AgBi3O2(PO4)2 (P1), interstitial H, in equilibrium with the phases into which the crystal would decompose by r2SCAN with HSE06 band edges => E_form at the VBM (q = +1) -0.81 eV, E_form at the VBM (q = 0) 1.92 eV, E_form at the VBM (q = -1) 4.71 eV
Y5ScN6 (C2/m), Sc_Y defect, 4h site at (0, 0.17, 0.5), under the most favorable growth conditions for the defect by r2SCAN with HSE06 band edges => E_form at the VBM (q = 0) 0.36 eV
Sr5CaAl2O8F2 (Fmm2), H_i defect by hybrid DFT (HSE06) => ε(+1/-1) − Ev 4.12 eV, Ec − ε(+1/-1) 1.88 eV
m-HfO2, nearest-neighbor Ba_Hf–Ca_Hf pair by hybrid DFT (HSE06) (remark: shallow levels aren't counted) => min. stable charge state -4 e
N-wollastonite (YSiO2N) (C2/c), C_O defect, on the 8f position with (x, y, z) = (0.16, 0.48, 0.7) by DD-RSH-CAM (remark: By its imaginary polar vibration the perfect crystal would distort at 0 K, and these numbers are for the undistorted form) => ε(+4/+2) − Ev 2.53 eV, Ec − ε(+4/+2) 4.58 eV, ε(+2/+1) − Ev 3.20 eV, Ec − ε(+2/+1) 3.90 eV, ε(-1/-2) − Ev 4.01 eV, Ec − ε(-1/-2) 3.10 eV
C8H8CdN4S2 (C2/c) by r2SCAN+rVV10 => layer thickness between outermost atomic planes 6.25 Å, d_interlayer (bulk) 6.38 Å, shortest interlayer contact 2.55 Å
(105) Ag3InGa2Se6 surface (I-4), terminated by AgSe over Ag, from the bulk band edges by r2SCAN+rVV10 => conduction band minimum below the vacuum level 4.9 eV
HfZrO4 (Pc), nearest-neighbor Al_Zr–V_O pair, ordered alloy by hybrid DFT (HSE06) => total magnetisation (charge state +2) 1 μ_B, total magnetisation (charge state +1) 0 μ_B, total magnetisation (charge state 0) 1 μ_B, total magnetisation (charge state -1) 0 μ_B, total magnetisation (charge state -3) 0 μ_B
BN, Co migration by the interstitial mechanism, zinc-blende, charge +1, unpaired electrons: 2 by RPA+ on r2SCAN's orbitals (remark: this method missed its lab check) => migration barrier in all three dimensions 1.30 eV
CuZn3InS5 (P1), N_S defect, 1a (0.37, 0.41, 0.8) by r2SCAN with HSE06 band edges (remark: further charges may be stable) => zero-phonon line for electron capture in charge state 0 1.85 eV, reorganisation energy λ for electron capture by a centre of charge 0 0.15 eV, free-to-bound emission peak (radiative electron capture, initial q = 0) 1.70 eV, emission linewidth at room temperature for electron capture by the 0 charge state 0.21 eV
Ti2S (Pnnm) by DFT (r2SCAN) => ΔEf -1.2 eV atom⁻¹
double perovskite Ba2ZnOsO6, neutral V_Zn defect, Zn-rich regime by DFT (r2SCAN) => formation energy 2.5 eV
(001) Sr2B2O5 surface (P21/c), terminated by O over O and B by DFT (r2SCAN) => surface energy σ 0.5 J/m²
(01-12) BaSeF6 surface (R-3m), terminated by F over 2 F by DFT (r2SCAN) => energy separation of unfilled surface states below the conduction-band bottom 0.14 eV, half the trace of the surface stress tensor (tensile positive) 1.1 N/m
molybdenite (MoS2) (P63/mmc), nearest-neighbor C_S–H_i pair by hybrid DFT (HSE06) => E_bind for p-type limit, EF = Ev (positive = bound) 2.03 eV, E_bind for EF = Ev + Eg/2 (positive = bound) 3.38 eV, E_bind for n-type limit, EF = Ec (positive = bound) 3.34 eV, E_bind for neutral pair from neutral constituents (positive = bound) 2.98 eV
(110) Ag2TiO3 surface (C2/c), terminated by Ag over O and TiO, from the bulk band edges by DFT (r2SCAN) => ionization energy 5.7 eV
Ni0.75Mg0.25MoO4 (P2/c), random solid solution by r2SCAN+U => ΔEf -1.9 eV atom⁻¹
Mg3WN4 (Pmn21) by DFT (r2SCAN) => nearest-neighbour bond length d(W–N) 1.85 Å, nearest-neighbour bond length d(Mg–N) 2.06 Å
Mo3S3I (R-3), (01-12) surface, ending in I (out of MoI) over S, Mo (out of MoI) and Mo by DFT (r2SCAN) => surface energy σ 0.4 J/m²
L10 NiPt (P4/mmm), W as a dilute alloying solute by DFT (r2SCAN) (remark: it replaces Ni) => enthalpy of solution at saturation 0.00 eV, volume change 5.1 Å³ per solute atom, impurity magnetic moment -0.1 μ_B
YZnPO (R-3m) by r2SCAN with HSE06 band edges => p-type Fermi-level pinning energy relative to the valence band maximum -0.68 eV, n-type Fermi-level limit below the conduction band edge 0.67 eV
(001) Gd3BiO7 surface (P-1), terminated by half a layer of Bi over 2 O, from the bulk band edges by hybrid DFT (HSE06) => ionization energy 6.2 eV
Sr2WO5 (Pnma) by DFT (r2SCAN) => ΔEf -3.0 eV atom⁻¹
La6MoO12 (R-3), interstitial La, in the growth that favours it most by r2SCAN with HSE06 band edges (remark: further charges may be stable) => E_form at the VBM (q = +3) -4.63 eV, E_form at the VBM (q = +2) -2.08 eV, E_form at the VBM (q = +1) 0.93 eV